DFT results

formula & space group & method & result \\
\hline
monoclinic C$_4$H$_3$NO$_4$S$_4$ & P2$_1$/c & r2SCAN+rVV10 shifted to the HSE06 gap & theoretical onset above band gap 0.23 eV; onset of direct absorption at 10 per μm 2.24 eV; direct absorption at 589 nm 0.00 per μm; efficiency of an ideal solar cell 0.5 μm thick by direct absorption 15.5 % \\
orthorhombic Ca$_2$CuUS$_5$ & Cmc2$_1$ & r²SCAN & nearest neighbours (Cu–S) 2.28 Å; nearest neighbours (U–S) 2.56 Å; nearest neighbours (Ca–S) 2.78 Å \\
triclinic UPCl$_{10}$ & P-1 & r2SCAN+rVV10 & magnetisation 0.035 T \\
cubic Sr$_2$YNbO$_6$ & Fm-3m & r²SCAN & distance to the next valence band 0.00 eV \\
tetragonal Nb$_2$CoB$_2$ & P4/mbm & r²SCAN & field gradient Vzz (Nb) 4.12 ×10²¹ V/m²; field gradient's asymmetry (Nb) 0.87; quadrupole coupling size (Nb) 31.9 MHz; highest NQR line (Nb) 4.98 MHz; field gradient Vzz (Co) 0.52 ×10²¹ V/m²; field gradient's asymmetry (Co) 0.00 \\
rhombohedral CuSbAsTe & R-3m & r2SCAN+rVV10 & states at Fermi level with spin-orbit coupling 0.35 per eV per atom \\
BaLaPt2Zn2 & P-3m1 & r²SCAN & interband ε2 (3 eV) 10; interband ε2 (5 eV) 3.9 \\
orthorhombic BeZrTe & Cmmm & r2SCAN+rVV10 & quadrupole coupling size (Zr) 4.51 MHz; highest NQR line (Zr) 1.22 MHz; field gradient Vzz (Te) 9.49 ×10²¹ V/m²; field gradient's asymmetry (Te) 0.03 \\
tetragonal LaY$_2$Al & P4/mmm & r²SCAN & nearest neighbours (Y–Al) 3.16 Å; nearest neighbours (La–La) 3.65 Å \\
tetragonal Ba$_4$GeBi$_4$ & P4$_2$/nmc & r2SCAN+rVV10 & nearest neighbours (Ge–Bi) 2.80 Å; nearest neighbours (Ba–Ge) 3.43 Å \\
rhombohedral Sr$_2$NiIrZn$_6$ & R-3m & r²SCAN & electrons per atom (filled shells, Ni 3d) 9.1; band centre from the Fermi level (filled shells, Ni 3d) -2.14 eV; electrons per atom (filled shells, Ir 5d) 8.6; band centre from the Fermi level (filled shells, Ir 5d) -2.66 eV; electrons per atom (filled shells, Zn 3d) 10; band centre from the Fermi level (filled shells, Zn 3d) -7.36 eV \\
L12 PdCu$_3$ & - & r²SCAN & bulk modulus 169 GPa \\
hexagonal Ta$_5$Si$_3$N & P6$_3$/mcm & r²SCAN & interband ε2 (0.5 eV) 76; interband ε2 (0.75 eV) 51; interband ε2 (1 eV) 48; interband ε2 (1.25 eV) 37; interband ε2 (1.5 eV) 35; interband ε2 (2 eV) 24 \\
monoclinic K$_2$AgF$_4$ & - & HSE06 & theoretical least direct gap 3.48 eV \\
monoclinic Cu$_3$AgAl$_2$ & C2/c & r²SCAN & field gradient Vzz (Ag) 3.57 ×10²¹ V/m²; field gradient's asymmetry (Ag) 0.21; field gradient Vzz (Al) -0.52 ×10²¹ V/m²; field gradient's asymmetry (Al) 0.70; quadrupole coupling size (Al) 1.86 MHz; highest NQR line (Al) 0.516 MHz \\
rhombohedral Zr$_3$Au$_2$Zn$_7$ & R-3m & r²SCAN & resistivity times mean free path along worst axis 16.7 ×10⁻¹⁶ Ω m²; spin polarisation of current -11 % \\